Computed values

intermediate of the gas-phase ligand exchange TiHCpCl2 + BH3 → TiH2CpCl + BH2Cl, singlet spin state, old bonds retained alongside the new by r2SCAN-D4//ωB97X-D3(BJ) (remark: not checked against measurements) => ΔH_298 with respect to the isolated reactants -94.0 kJ mol⁻¹
α-cristobalite SiO2(101) with 4.9 single silanols per nm², reaction O-Zr(NEtMe)(OH)2* + H2O → O-Zr(OH)3* + HNEtMe (co-reactant's ligand exchange; following O-H* + Zr(NEtMe)4 → O-Zr(NEtMe)3* + HNEtMe and then O-Zr(NEtMe)3* + H2O → O-Zr(NEtMe)2(OH)* + HNEtMe and then O-Zr(NEtMe)2(OH)* + H2O → O-Zr(NEtMe)(OH)2* + HNEtMe; the grafted Zr is bonded to one O and one OH of the surface), 1.63 nm² cell by r2SCAN+rVV10 => zero-point vibrational energy (ZPVE) correction to the barrier from the adsorbed state -0.07 eV, ΔZPE‡ relative to the separated reactants 0.01 eV, change in zero-point energy upon adsorption, before any reaction 0.09 eV, zero-point energy correction to the reaction energy (separated reactants to separated products) 0.07 eV
NO adsorbed on Si0.5Ge0.5(100) with OH on the Si and H on the Ge of each dimer, on alternate sides of the row, molecularly adsorbed at 0.82 per nm² by r2SCAN+rVV10 (remark: one random arrangement of the alloy; at best metastable, as a reacted form is lower in r2SCAN+rVV10) => shortest non-bonded adsorbate N to surface Ge distance 2.88 Å, largest N-O bond length change upon adsorption 0.012 Å
H3O⁺-assisted hydrolysis of ScF2(H2O)–OSc(OH)2(H2O) (a cluster mimicking Sc2O3) at the Sc–O bond in water, hydrolytic pathway, 1 M etchant, 3 added explicit waters by ωB97M-V/C-PCM//B3LYP-D4 (remark: this method missed its lab check; the change with temperature is unreliable; the metal has fewer neighbors than in many solids, so may react far more easily than its film; the metal may hold too few waters; ωB97M-V's barriers on metals are below measured ones; forms with a further bridge, which can be much lower, were left out) => common logarithm of the transition-state theory (TST) rate per bond per second in 1 molar etchant at 80 °C 3.9, common logarithm of the transition-state theory (TST) rate per bond per second in 1 molar etchant at 160 °C 5.5
IrO2 (P4_2/mnm), Na incorporated on the Ir sublattice by PBEsol on r2SCAN geometries (remark: not checked against measurements) => defect formation energy of dissolved Na, chemical potentials fixed by bulk Na and bulk Ir -0.18 eV
free-standing single-layer hexagonal BN, one impact of a neutral 25 eV Cl atom, incident along the normal, on a line that passes 0.71 Å from B at the top and 0.73 Å from N at the top, slab at 0 K by r2SCAN molecular dynamics (remark: an atom too slow to escape was removed all the same; one trajectory, not a mean) => final KE of the retained atoms (t = 375 fs) 9.00 eV, potential-energy increase ΔEp in the final frame, at 375 fs 7.46 eV, heat carried away to the surrounding material via damping during the entire 375 fs simulation 8.69 eV
Si2N2O (Cmc2_1), sinoite, axes with c < b < a, shearing (001) in [110], with the rest of the stress tensor relaxed by RPBE (remark: not checked against measurements) => γ_eng at τ_peak 29.5 %
the transition state of the gas-phase reaction Ru(C2H5)Cp(CO)2 + SiH3NHSiH3 → Ru(N(SiH3)2)Cp(CO)2 + C2H6, singlet path, step 1 of 2; second reactant: a molecular model of an imide bridge; surface modeled: silicon nitride by ωB97X-D3(BJ) => Ru–C separation for the bond that undergoes scission in the reaction 2.38 Å, Ru-C MBO (bond broken on reaction) 0.49, H–N separation for the bond that undergoes scission in the reaction 1.69 Å, H-N MBO (bond broken on reaction) 0.22, r_Ru–N (bond formed during the reaction) 3.25 Å, Mayer bond order of the Ru–N bond formed in the reaction 0.00